{"formula": "RbLaSiO4", "sg": "P212121", "case": "temperature: 300", "xc": "Boltzmann equation in the hybrid HSE06", "mean phonon thermal conductivity at room temperature from Boltzmann transport with the HSE06 hybrid functional [W/m-K]": 1.67, "lattice thermal conductivity along the least conductive direction at room temperature (BTE, HSE06) [W/m-K]": 1.45, "κL,max/κL,min at room temperature (HSE06, BTE)": 1.27, "phonon ⟨Γ/ω⟩ at room temperature (HSE06, BTE) [%]": 2.50, "relative coherence contribution to the lattice thermal conductivity at room temperature (BTE, HSE06) [%]": 20.00}
{"formula": "Ac4InTe3", "sg": "Pm-3m", "xc": "r2SCAN+rVV10", "total magnetic moment per atom [μB/atom]": 0.00}